DFT results

amorphous InGaZnO4, O atom (bonded to 2 Ga and 1 Zn; to 1 In, 2 Ga and 1 Zn without the defect; 3.20 Å from the defect) at interstitial H (charge +1; as a hydroxyl; nearest metals Ga at 2.6 Å, In at 2.7 Å, In at 2.7 Å, Ga at 3.0 Å and Zn at 3.4 Å)
functional: r2SCAN meta-GGA
remark: such values missed their lab check; a learned potential made the glass; includes a lasting rearrangement of the glass
¹⁷O quadrupolar coupling constant C_Q: 3.51 MHz
quadrupolar asymmetry parameter η_Q: 0.59

amorphous phase of In-Ga-Zn-O with 10:1:1 cation stoichiometry, O atom (bonded to 4 In at 2.14 to 2.43 Å), defect-free, quenched sample 6
functional: r2SCAN with semicore states
remark: such values missed their lab check; a learned potential made the glass; the sign means little, as η is near 1
¹⁷O quadrupolar coupling constant C_Q: -3.06 MHz

amorphous In-Ga-O with In:Ga = 1:2, O atom (bonded to 1 In and 2 Ga; 3.09 Å from the defect) at an O vacancy (charge +2; the missing O was bonded to 2 In and 1 Ga; nearest metals In at 1.6 Å, Ga at 2.6 Å, In at 2.6 Å, Ga at 3.1 Å and Ga at 3.6 Å)
functional: HSE06 on r2SCAN geometries
remark: such values missed their lab check; a learned potential made the glass; includes a lasting rearrangement of the glass
¹⁷O quadrupolar coupling constant C_Q: 6.43 MHz

amorphous In2O3, O atom (of a hydroxyl; neighbours In at 2.10 Å (which has 5 O), In at 2.27 Å (6 O); H at 0.981 Å; 0.98 Å from the defect) at interstitial H (charge +1; as a hydroxyl; nearest metals In at 2.6 Å, In at 2.6 Å, In at 2.6 Å, In at 2.7 Å and In at 2.8 Å)
functional: r2SCAN meta-GGA
remark: such values missed their lab check; a learned potential made the glass
¹⁷O quadrupolar coupling constant C_Q: -5.41 MHz
quadrupolar asymmetry parameter η_Q: 0.47

amorphous phase of In-Ga-Zn-O with 1:3:2 cation stoichiometry, O atom (bonded to 2 In and 1 Zn at 1.86 to 2.09 Å), defect-free, quenched sample 6
functional: LAK on r2SCAN geometries
remark: such values missed their lab check; a learned potential made the glass
¹⁷O quadrupolar coupling constant C_Q: 3.85 MHz

amorphous In-Zn oxide (In:Zn = 1:2), O atom (bonded to 1 In and 3 Zn; 3.42 Å from the defect) at interstitial H (charge -1; as a hydroxyl; nearest metals Zn at 2.2 Å, Zn at 2.4 Å, Zn at 2.5 Å, Zn at 2.5 Å and Zn at 2.6 Å)
functional: r2SCAN meta-GGA
remark: such values missed their lab check; a learned potential made the glass; it may ionize in a larger cell; metals trap two of the electrons, and in HSE06 such forms are almost never as stable as charge +1; includes a lasting rearrangement of the glass
¹⁷O quadrupolar coupling constant C_Q: -2.37 MHz
quadrupolar asymmetry parameter η_Q: 0.67

amorphous In-Ga-O with In:Ga = 1:5, O atom (bonded to 1 In and 2 Ga; 3.12 Å from the defect) at interstitial H (charge -1; as H on metal; nearest metals Ga at 1.5 Å, Ga at 2.3 Å, Ga at 2.9 Å, Ga at 3.3 Å and In at 3.4 Å)
functional: r2SCAN meta-GGA
remark: such values missed their lab check; a learned potential made the glass; usually not the lowest form at this charge
¹⁷O quadrupolar coupling constant C_Q: 4.58 MHz
quadrupolar asymmetry parameter η_Q: 0.30

amorphous In-Ga-Zn oxide (In:Ga:Zn = 1:4:1), O atom (bonded to 1 In and 2 Ga; 2.91 Å from the defect) at an O vacancy holding one H (charge -1; as H on metal; the missing O was bonded to 1 In, 2 Ga and 1 Zn; nearest metals Zn at 2.1 Å, In at 2.2 Å, Ga at 2.2 Å, Ga at 2.8 Å and Zn at 3.1 Å)
functional: r2SCAN meta-GGA
remark: such values missed their lab check; a learned potential made the glass; it may ionize in a larger cell; metals trap two of the electrons, and in HSE06 such forms are almost never as stable as charge +1
¹⁷O quadrupolar coupling constant C_Q: 6.12 MHz
quadrupolar asymmetry parameter η_Q: 0.81